DFT results

the H-transfer step from adsorbed CHNH2 to the Mo(111) surface, CHNH2* → CHNH* + H* was studied in optB88-vdW//rev-vdW-DF2 (remark: the same calculation in rev-vdW-DF2 missed its lab check), where its Ea from the adsorbed reactant equals 0.79 eV. the reaction Al(acac)I2* → Al(acac)I* + I* on Al/Ni-terminated NiAl(110) (acac: acetylacetonate) was studied in r²SCAN+rVV10//rev-vdW-DF2 (remark: the same calculation in rev-vdW-DF2 missed its lab check), where its Ea from the adsorbed reactant equals 0.26 eV and its saddle-point energy with respect to the gaseous reactant equals -1.09 eV. the reaction Ru(PhEt)* → Ru* + PhEt* on Ru(10-11) (PhEt: ethylbenzene) was studied in rev-vdW-DF2 (remark: this method missed its lab check; close to its periodic image, so may depend on the cell's size; DFT didn't follow the whole path), where its Ea from the adsorbed reactant equals 0.99 eV. the reaction CCHCHCHC* → CHCHCHC* + C* on Ru/Si-terminated CsCl-type RuSi(110) was studied in optB88-vdW//rev-vdW-DF2 (remark: the same calculation in rev-vdW-DF2 missed its lab check), where its Ea from the adsorbed reactant equals 1.65 eV. CH3C(C)O* → CH3CO* + C* on Rh(111) was studied in r²SCAN+rVV10//rev-vdW-DF2 (remark: the same calculation in rev-vdW-DF2 missed its lab check; the slab's lower magnetic state isn't used), where its Ea from the adsorbed reactant equals 0.56 eV. Within optB88-vdW//rev-vdW-DF2, SiH2Cl* → SiHCl* + H* on the Mo/Si-terminated (110) surface of tetragonal MoSi2 (remark: the same calculation in rev-vdW-DF2 missed its lab check) is found to have an Ea from the adsorbed reactant of 0.27 eV. Within rev-vdW-DF2, AlH(CH3)Cl* → AlHCl* + CH3* on Al/Ir-terminated IrAl(110) (remark: this method missed its lab check; a bond is so stretched that an adsorbate may be little more than its pieces) is found to have an Ea from the adsorbed reactant of 0.80 eV. the reaction Ir(CH2CHCHCH2)(Cp)* → Ir(CH2CHCCH2)(Cp)* + H* on Ir(211) was studied in rev-vdW-DF2 (remark: this method missed its lab check; the barrier may be far too high, as the path may not begin at the reactant's lowest pose), where its Ea from the adsorbed reactant equals 0.59 eV and its saddle-point energy with respect to the gaseous reactant equals -3.87 eV. the reaction cyclo[CH2CH2CH2CHCHCH]* → chd* + H* on N/Ti-terminated TiN(100) (chd: 1,3-cyclohexadiene) was studied in optB88-vdW//rev-vdW-DF2 (remark: the same calculation in rev-vdW-DF2 missed its lab check), where its Ea from the adsorbed reactant equals 1.24 eV. Within RPBE//rev-vdW-DF2, CH3CH(CH3)O* decomposition to CH3C(CH3)O* + H* on the Si termination of C49-TiSi2(021) in the a < c < b cell setting is found to have an Ea from the adsorbed reactant of 1.56 eV. the reaction CH3CH* → CH3* + CH* on Al-terminated θ-CuAl2(001) was studied in optB88-vdW//rev-vdW-DF2 (remark: the same calculation in rev-vdW-DF2 missed its lab check), where its Ea from the adsorbed reactant equals 1.61 eV. CH3C* → CH3* + C* on Cu(111) was studied in optB88-vdW//rev-vdW-DF2 (remark: the same calculation in rev-vdW-DF2 missed its lab check), where its Ea from the adsorbed reactant equals 2.38 eV. the formation of CHOH* and H* from CH2OH* on the Mo/N-terminated β-Mo2N(001) slab was studied in optB88-vdW//rev-vdW-DF2 (remark: the same calculation in rev-vdW-DF2 missed its lab check; the program warned about an electronic state), where its Ea from the adsorbed reactant equals 0.77 eV. Within rev-vdW-DF2, Al(CH3)2Br(a) → Al(CH3)2(a) + Br(a) on the Al-terminated (110) face of Al3Ti (remark: this method missed its lab check; an adsorbate has partly split; only an estimate, as no saddle converged; the top lies below the separated reactants or products) is found to have an Ea from the adsorbed reactant of -0.08 eV. H transfer from adsorbed CH2CCHC to the Ni/Si-terminated NiSi(010) surface (unit cell with b < a < c) to give CHCCHC* and H* was studied in RPBE//rev-vdW-DF2 (remark: the surface itself rearranges), where its Ea from the adsorbed reactant equals 1.29 eV. the splitting of surface-bound WBr into adsorbed tungsten and bromine atoms on W(110) was studied in r²SCAN+rVV10//rev-vdW-DF2 (remark: the same calculation in rev-vdW-DF2 missed its lab check), where its Ea from the adsorbed reactant equals 0.29 eV. the reaction AlClF2* → AlF2* + Cl* on Al/Rh-terminated RhAl(110) was studied in r²SCAN+rVV10//rev-vdW-DF2 (remark: the same calculation in rev-vdW-DF2 missed its lab check), where its Ea from the adsorbed reactant equals 0.19 eV and its saddle-point energy with respect to the gaseous reactant equals -2.11 eV. Within r²SCAN+rVV10//rev-vdW-DF2, Me-amd loss from adsorbed Al(Me-amd)Cl2, giving AlCl2* + Me-amd*, on Al/Sc-terminated Al3Sc(111) (Me-amd: N,N'-dimethylacetamidinate) (remark: the same calculation in rev-vdW-DF2 missed its lab check; a pose with a barely broken bond is lower) is found to have an Ea from the adsorbed reactant of 0.42 eV. the fragmentation of adsorbed Al(CH3)2Cl into Al(CH3)Cl and CH3 adspecies on Al-terminated Al3Ta(110) was studied in RPBE//rev-vdW-DF2 (remark: the saddle has no imaginary mode on a rigid slab), where its Ea from the adsorbed reactant equals 0.39 eV and its saddle-point energy with respect to the gaseous reactant equals -0.23 eV. SiCl2SiCl3* → SiCl3* + SiCl2* on Co/Si-terminated CoSi2(110) was studied in r²SCAN+rVV10//rev-vdW-DF2 (remark: the same calculation in rev-vdW-DF2 missed its lab check), where its Ea from the adsorbed reactant equals 0.55 eV. Within r²SCAN+rVV10//rev-vdW-DF2, the reaction Ta(HCl)(NH)Cl* → Ta(NH)Cl* + HCl* on N-terminated ε-TaN(10-11) (remark: the same calculation in rev-vdW-DF2 missed its lab check; only an estimate, as no saddle converged; a reactant or product has no intact minimum) is found to have an Ea from the adsorbed reactant of 0.43 eV. Within rev-vdW-DF2, NbCl2(a) → NbCl(a) + Cl(a) on the Si-terminated (10-12) face of NbSi2 (remark: this method missed its lab check; the surface itself rearranges; the saddle has no imaginary mode on a rigid slab) is found to have an Ea from the adsorbed reactant of 0.34 eV. the surface reaction chain-C6(ads) → CCCC(ads) + C2(ads) on the (100) surface of CoSi terminated by Co and Si (chain-C6: a chain of bare carbon atoms) was studied in r²SCAN+rVV10//rev-vdW-DF2 (remark: the same calculation in rev-vdW-DF2 missed its lab check; the barrier may be far too high, as the path may not begin at the reactant's lowest pose; the slab's lower magnetic state isn't used), where its Ea from the adsorbed reactant equals 0.86 eV. the reaction CH3N(CH)NH2* → CH3NCH* + NH2* on Co(0001) was studied in r²SCAN+rVV10//rev-vdW-DF2 (remark: the same calculation in rev-vdW-DF2 missed its lab check), where its Ea from the adsorbed reactant equals 0.62 eV.